DFT results

crystal; symmetry; case; method; remark; formation energy per atom [eV atom⁻¹]
bismuth indium iron oxide (BiIn₂FeO₆); #146; -; LDA; "not the ground state; doubtful: it includes the strain energy of another functional's geometry"; -1.56
CoNiCu; P3m1; -; PBEsol; -; 0.06
SbAl6P7; R3m; -; r²SCAN; -; -0.53
C12H10Cl2CdN2O4; P-1; -; vdW-DF-cx; doubtful: it includes the strain energy of another functional's geometry; -0.41
Mg₄Se₂STe; #121; -; PBEsol; -; -1.15
Lu-Fe-Mg compound Lu₄FeMg₃; #123; -; r2SCAN+rVV10; -; 0.01
Au7Cu; Cmmm; -; PET-MAD-S 1.6 (machine-learned potential); doubtful: it relaxed to a cell whose proportions differ from the given one's by over 8%; 0.00
Cu₂Mn₂TeO₆; #12; -; PBEsol; not the ground state; -1.02
Mg5Lu; P4/mmm; -; WC; -; -0.01
Cu-Ni-Cd compound Cu₃Ni₃Cd₂; #47; -; MACE-MPA-0 (machine-learned potential); -; 0.09
Pd2CuAl; Fm-3m; -; BEEF-vdW; -; -0.60
B₄NPSb₂; #160; -; PBEsol; -; 0.43
Zn₅S₃Se₂; #8; -; r²SCAN; -; -0.92
Ti-Fe-Co compound Ti₄FeCo₃; #139; I4/mmm ordering, 50% unlike pairs; r²SCAN; doubtful: it includes the strain energy of another functional's geometry; -0.37
In3GaP3As; Amm2; -; BEEF-vdW; -; -0.23
platinum telluride (PtTe); #194; -; AM05; -; -0.21
yttrium boride (YB₁₂); #225; -; optB86b-vdW; -; -0.27
Sr-Au-In compound SrAu₄In₂; #139; -; N12; -; -0.36
titanium tin antimonide (Ti₄SnSb); #187; -; r²SCAN; -; -0.40
chromium boride (Cr₂B); #140; -; RPA@r2SCAN; doubtful: it includes the strain energy of another functional's geometry; -0.38
titanium niobium aluminum carbide (TiNbAlC); #164; -; rSCAN; doubtful: it includes the strain energy of another functional's geometry; -0.71
Au2InAsSe4; I-4; -; PET-OMat-S (machine-learned potential); -; -0.10
GaBi; P2/m; -; r²SCAN; -; 0.24
hafnium tin platinum selenide (HfSnPt₂Se₈); #10; -; r2SCAN+rVV10; -; -0.68
TlAlPo₂; #140; -; PBEsol; -; -0.23
InGa₃AsSb₃; #25; -; PBEsol; -; -0.11
Nb3WCo2Si4; C2; -; PBEsol; -; -0.67
BaAgAuSiTe₃Se; #1; -; HSE06; -; -0.71
Ti-Pt-Al compound Ti₂PtAl₃; #194; -; MS-B86bl; doubtful; -0.73
Mg-Sc-Pt-Ga compound MgScPt₂Ga₂; #164; -; PBEsol; -; -0.87
Ca-Ag-Sn compound CaAg₆Sn₂; #123; -; r2SCAN+SOC; -; -0.14
NbZr2Te3SSe2; Cm; -; r2SCAN+D3(BJ); -; -1.13